First-principles data

PET-MAD-S 1.6 (machine-learned potential) predicts that Nb1 Ti1 in R-3m, rhombohedral has a total energy with respect to the Cmmm-ordered phase of 11.51 meV atom⁻¹. rSCAN gives C1 N2 Ti3 in Fmmm, orthorhombic (remark: doubtful: it includes the strain energy of another functional's geometry) a total energy with respect to the Cmmm-ordered phase of 1.135 meV atom⁻¹. MACE-MPA-0 (machine-learned potential) predicts that ordered Sn0.5Ge0.5O2 in Imm2, orthorhombic has a total energy with respect to the Cmmm-ordered phase of -1.715 meV atom⁻¹. WC gives ordered Ge0.75Si0.25O2 in Imm2, orthorhombic (remark: doubtful: it includes the strain energy of another functional's geometry) a total energy with respect to the Cmmm-ordered phase of 3.019 meV atom⁻¹. PET-OMat-S (machine-learned potential) gives ordered W0.5Mo0.5 in R-3m, rhombohedral a total energy with respect to the Cmmm-ordered phase of -1.703 meV atom⁻¹. PET-OMat-S (machine-learned potential) predicts that Ta1 W1 in I4_1/amd, tetragonal has a total energy with respect to the Cmmm-ordered phase of 0.175 meV atom⁻¹. AM05 gives Nb1 W1 in I4_1/amd, tetragonal (remark: doubtful: it includes the strain energy of another functional's geometry) a total energy with respect to the Cmmm-ordered phase of 0.470 meV atom⁻¹. MACE-MPA-0 (machine-learned potential) gives Mo1 Nb1 in Pm-3m, cubic a total energy with respect to the Cmmm-ordered phase of -44.32 meV atom⁻¹. SevenNet-l3i5 (machine-learned potential) gives ordered Sn0.25Si0.75O2 in Cmmm, orthorhombic (Cmm2 order) a total energy with respect to the Cmmm-ordered phase of 0.000 meV atom⁻¹. PET-OMAD-S (machine-learned potential) predicts that ordered Hf0.25Zr0.5Ti0.25N in P2/m, monoclinic has a total energy with respect to the Cmmm-ordered phase of -17.52 meV atom⁻¹. AM05 gives In2 N4 Sc1 Y1 in Imma, orthorhombic (Imma order with 62% unlike pairs) (remark: doubtful: it includes the strain energy of another functional's geometry) a total energy with respect to the Cmmm-ordered phase of -3.514 meV atom⁻¹. DFT-PBE gives ordered Sn0.25Ge0.5Si0.25O2 in Imm2, orthorhombic (remark: doubtful: it includes the strain energy of another functional's geometry) a total energy with respect to the Cmmm-ordered phase of 6.624 meV atom⁻¹. DFT-PBE predicts that ordered Na0.75Rb0.25F in Cmmm, orthorhombic (Imma order with 42% unlike pairs) has a total energy with respect to the Cmmm-ordered phase of -0.004 meV atom⁻¹. LAK predicts that Se3 Te1 in P4/mmm, tetragonal (remark: doubtful: it includes the strain energy of another functional's geometry) has a total energy with respect to the Cmmm-ordered phase of 57.09 meV atom⁻¹. SevenNet-l3i5 (machine-learned potential) gives ordered Mg0.5Zn0.5O in I-42d, tetragonal a total energy with respect to the Cmmm-ordered phase of -2.440 meV atom⁻¹. DFT-PBE gives ordered Mg0.75Zn0.25F2 in Immm, orthorhombic a total energy with respect to the Cmmm-ordered phase of 0.294 meV atom⁻¹. DFT-r2SCAN gives V1 W1 in R-3m, rhombohedral (remark: doubtful: it includes the strain energy of another functional's geometry) a total energy with respect to the Cmmm-ordered phase of 1.847 meV atom⁻¹.